Simulation summary

Calculations on the reaction O-H* + Co(EtCp)2 → O-Co(EtCp)* + EtCpH (first ligand exchange) on alpha-cristobalite SiO2 (101) surface, single silanol coverage 4.9 /nm² (lateral cell area of 1.63 nm²) with r2SCAN+rVV10 (remark: this method missed its lab check on barriers; a spin crossing wasn't calculated) yield an activation barrier (from the adsorbed state) of 1.27 eV, a transition-state energy (relative to the separated reactants) of 0.37 eV and a reverse barrier (from the adsorbed products) of 0.59 eV.
Calculations on a Ga atom (bonded to 4 O; 3.90 Å from the defect) at interstitial H (charge +1; as a hydroxyl; nearest metals In at 2.6 Å, Zn at 2.7 Å, In at 2.7 Å, Ga at 2.7 Å and In at 3.0 Å) in amorphous InGaZnO_x (In/Ga/Zn molar ratio 2/1/2) with LAK on r2SCAN geometries (remark: such values missed their lab check; a learned potential made the glass) yield a quadrupole coupling C_Q of ⁷¹Ga of 14.6 MHz.
With RPBE//r2SCAN+rVV10, we obtain for the reaction N-AlMeCl* + H → N-AlMe* + HCl (ligand's removal by a hydrogen atom; following N-H* + AlMe2Cl → N-AlMeCl* + CH4; the grafted Al is bonded to one N and one NH2 of the surface) on AlN(10-10), with one NH2 on each top Al and one H on each top N (0.93 nm² cell) (remark: not checked against measurements) an adsorption energy before reaction (negative if bound) of 0.00 eV, a reaction energy (from the separated reactants to the separated products) of 0.39 eV and a reaction energy (from the separated reactants to the adsorbed products, before desorption) of 1.05 eV.
Calculations on C on a lattice site adjacent to Bi on a lattice site in Ge (at the measured lattice, charge -1, C3v symmetry, local vibrational mode: the 2nd highest of 2) with r2SCAN (remark: the structure may be metastable in r2SCAN; may depend on the cell's size and k-points) yield a harmonic wavenumber of 303 cm-1 and a harmonic wavenumber (¹³C in place of ¹²C at the defect's C) of 300 cm-1.
With ωB97X-D3(BJ), we obtain for the reactant complex of the gas-phase ligand exchange SiH(OCH3)3 + AlH3 → SiH2(OCH3)2 + AlH2(CH3O) (singlet) a Al-O distance (bond that the reaction forms) of 1.97 Å and a Al-O Mayer bond order (bond that the reaction forms) of 0.44.
With HSE06, we obtain for an As vacancy near the interface of pseudomorphic In0.5Al0.5As on In0.5Ga0.5As(001) (3.7 angstroms inside the In0.5Ga0.5As from interface 1, at a site with 2 Ga and 2 In bonds) (remark: one site in one model) a net spin moment (charge state +1) of 0.00 μB and a shortest distance across the vacancy, In-In (charge state +1) of 3.05 Å.
With LAK on r2SCAN geometries, we obtain for a Ga atom (bonded to 4 O; 2.46 Å from the defect) at interstitial H (charge +1; as a hydroxyl; nearest metals Ga at 2.5 Å, Ga at 2.5 Å, Ga at 2.8 Å, Zn at 3.1 Å and Zn at 3.3 Å) in amorphous gallium-zinc oxide (5:1 Ga:Zn) (remark: such values missed their lab check; a learned potential made the glass) a quadrupole coupling C_Q of ⁷¹Ga of 19.8 MHz.
With HISS, we obtain for an O vacancy with added H and F near the interface of Al2O3 on GaN(0001) (0.8 Å into the amorphous Al2O3 from interface 1, the Ga face, (0001), of GaN against Al2O3) (remark: one site in one model; a lower structure may be missing; not checked against measurements) a binding energy (positive if bound) relative to a free H atom and a free F atom (charge +2 before and after) of 8.59 eV, a binding energy (positive if bound) relative to a free H atom and a free F atom (Fermi level at the VBM of GaN) of 8.59 eV and a binding energy (positive if bound) relative to a free H atom and a free F atom (Fermi level at mid-gap of GaN) of 8.59 eV.
Calculations on adsorbed atomic F on the (111) surface of Rh (space group Fm-3m) (unreconstructed, with the B step (close-packed, with a triangular microfacet), on the vicinal (332) surface with terraces 12.3 Å wide, one F per 8.0 Å of step) with RPBE on rescaled PBEsol geometries (remark: the same calculation in r2SCAN+rVV10 missed its lab check) yield a binding energy to the step (from its best terrace site to its best step site, positive if it gathers at steps) of 0.40 eV, a change in the step energy per length (on moving the F from the terrace to the step) of -49 meV/Å, a log10 of the ratio of its best step site's occupancy to its best terrace site's (dilute Boltzmann estimate at 25 °C) of 6.8, a log10 of the ratio of its best step site's occupancy to its best terrace site's (dilute Boltzmann estimate at 200 °C) of 4.3 and a log10 of the ratio of its best step site's occupancy to its best terrace site's (dilute Boltzmann estimate at 400 °C) of 3.0.
With DD-PBE0 on HSE06 geometries, we obtain for a Pd substitutional on Si in 4H-CSi (4H polytype, charge +1, spin 1/2, on the hexagonal site of Si, about C3v symmetry, nucleus: Si with 4 C at 1.88 to 1.89 Å, 4.63 Å from the atom with the most spin, mean of 3 alike) a net spin on the atom (in its Voronoi cell) of 0.004 electrons.
Calculations on an O atom (neighbours Ga at 1.84 Å (which has 4 O), Ga at 1.88 Å (5 O), Zn at 1.97 Å (4 O)) in amorphous gallium-zinc oxide (2:1 Ga:Zn) (no defects, quench #2, broadening = 1 eV, energy calibrated to expt. ZnO peak) with r2SCAN with half a core hole (remark: not checked against measurements; a learned potential made the glass) yield a peak cross-section of the O K-edge absorption (1st of 2 peaks) of 1.03 Mb and a peak cross-section of the O K-edge absorption (2nd of 2 peaks) of 1.10 Mb.
Calculations on a single Ni adatom on monolayer h-BN under 1.5% of biaxial tension with rev-vdW-DF2 (remark: the same calculation in r2SCAN+rVV10 missed its lab check on metal adatoms; the program warned about an electronic state) yield an adsorption energy from the free atom (negative if bound) of -1.239 eV.
With RPBE//rev-vdW-DF2, we obtain for the reaction Hf(NH3)Cp2* → HfCp2* + NH3* on Hf/N-terminated HfN(100) (remark: this method puts whole depositions too far uphill) a reaction energy (each species adsorbed separately) of -0.74 eV.
Calculations on a Cu substitutional on Ge in rutile GeO2 (space group P42/mnm) (charge 0, spin 3/2, about Cs symmetry, nucleus: Cu with 6 O at 1.90 to 1.98 Å, part of the defect and with the most spin) with DD-PBE0 on HSE06 geometries yield a net spin on the atom (in its Voronoi cell) of 1.130 electrons.
With r2SCAN+rVV10, we obtain for the ligand transfer F* + GeCl4 → Cl* + GeFCl3, which hands Cl to a top Ga atom (originally bonded to 5 F) on GaF3(01-12), fivefold site (A = 2.01 nm² per surface cell) (remark: not checked against measurements; the ligand ends on another atom) a reaction energy (from the separated reactants to the separated products) of -0.14 eV and a desorption energy of the gaseous product of 0.69 eV.
Calculations on the reaction Al(CH3)2* → AlCH3* + CH3* (decomposition of an adsorbed fragment; the group's CH3 moves to a surface Ga atom that is bonded to its site, and its Al atom bonds to a surface Ga atom that is bonded to its site) at two bonded surface atoms (Ga-CH3 and Sb-Al(CH3)2) on otherwise uncovered (110) surface of GaSb (lateral cell area of 1.58 nm²) with transition-state theory on rev-vdW-DF2//r2SCAN+rVV10 (remark: r2SCAN+rVV10 missed its lab check on barriers; the surface rearranged as it relaxed) yield a log10 of the rate constant of crossing the barrier in s⁻¹ (from the start of the path, 400 °C) of 7.3, a log10 of the rate constant of crossing the barrier in s⁻¹ (from the start of the path, 550 °C) of 8.2 and a log10 of the rate constant of crossing the barrier in s⁻¹ (from the start of the path, 700 °C) of 8.8.
Calculations on the aqueous Si(SiH3)3–Br + H2O reaction (Si–Br cleavage, cluster model of Si following a halogen etch) (model with 4 extra explicit waters, reacting associatively in pure water) with r2SCAN-D4/SMD//B3LYP-D4 (remark: this method missed its lab check; in ωB97M-V/SMD it lies below a neighboring minimum, so is no barrier from that side) yield a Gibbs energy of the second transition state relative to the separated reactants (Si-Br breaks and H transfer, 25 °C) of 8.6 kJ/mol.
With rev-vdW-DF2, we obtain for the band of the O-H stretch of OH bonded to two Al (2 modes per cell) at the reacting site after the step O-SiMe3* + ZnEt2 → O-ZnEt* + SiMe3Et (earlier: SiMe3(NMe2) binds at O-H and loses NMe2 as HNMe2) on hydroxylated α-Al2O3(0001), with 15.3 bridging OH per nm² (1.4 nm² cell) (remark: not checked against measurements; the product may have lower forms) an infrared intensity (per cell, field normal to the surface) of 18 km/mol.
Calculations on the AlF2I + HI → AlFI2 + HF TS (protolysis, gas phase) (singlet-state reaction) with ωB97X-D3(BJ) yield a Al-F distance (breaking bond) of 1.77 Å, a Al-F Mayer bond order (breaking bond) of 0.75, a H-I distance (breaking bond) of 1.81 Å, a H-I Mayer bond order (breaking bond) of 0.61, a Al-I distance (forming bond) of 2.66 Å and a Al-I Mayer bond order (forming bond) of 0.67.
Calculations on vacancy-compensated Zr-doped Zn0.67Mg0.33O in the layered hexagonal phase, kept flat, with 2.08% Zr and 2.08% vacancies per cation site (cell and ions relaxed to zero stress, single Zn30Mg16ZrO48 SQS cell) with HSE06 on r2SCAN+rVV10 geometries (remark: not checked against measurements) yield an energy relative to the wurtzite phase of 38.9 meV per formula unit.
Calculations on an O atom (bonded to 2 Ga and 1 Zn; 3.13 Å from the defect) at interstitial H (charge -1; as H on metal; nearest metals Zn at 1.6 Å, Zn at 2.0 Å, Zn at 2.7 Å, Zn at 2.9 Å and Zn at 3.0 Å) in amorphous gallium-zinc oxide (1:2 Ga:Zn) with LAK on r2SCAN geometries (remark: such values missed their lab check; a learned potential made the glass; usually not the lowest form at this charge; includes a lasting rearrangement of the glass) yield a quadrupole coupling C_Q of ¹⁷O of 4.65 MHz.
With LC-ωPBE-D3(BJ)/SMD//B3LYP-D4 with no outer waters, we obtain for the aqueous conversion of [Co(C5H7NO4)(H2O)3] (octahedral, quartet, ligand bound by 1 amine N and 2 carboxyl O) to [Co(C5H7NO4)(H2O)4] (octahedral, quartet, ligand bound by 1 amine N and 1 carboxyl O) (balanced by liquid water; ligand, in any protonation state: L-glutamate) (remark: not checked against measurements) a standard Gibbs energy change at 25 °C of 29.7 kJ/mol.
With r2SCAN, we obtain for N on O's site with added H near the interface of amorphous Al2O3 on amorphous InGaZnO4 (0.2 Å into the amorphous InGaZnO4 from interface 1) (remark: one site in one model; the passivant doesn't stay bonded at the defect; not checked against measurements) a binding energy (positive if bound) relative to a free H atom (charge +1 before and after) of 3.76 eV.
With r2SCAN + T-matrix and Boltzmann transport, we obtain for an Au substitutional on Si in zinc-blende GeSi (ordered host, 1×10²⁰ defects per cm³ in charge state +1, excluding free-carrier scattering) (remark: this method missed its lab check on dopants that give free carriers; rough, as its electronic state depends on the k-points; the real, disordered material conducts heat much less well; sensitive to a small gap between the defect's levels) a mean phonon-defect scattering rate (0.5 THz) of 2.2 ns⁻¹, a mean phonon-defect scattering rate (1 THz) of 620 ns⁻¹, a mean phonon-defect scattering rate (1.5 THz) of 130 ns⁻¹, a mean phonon-defect scattering rate (2 THz) of 280 ns⁻¹, a mean phonon-defect scattering rate (3 THz) of 100 ns⁻¹ and a mean phonon-defect scattering rate (4 THz) of 110 ns⁻¹.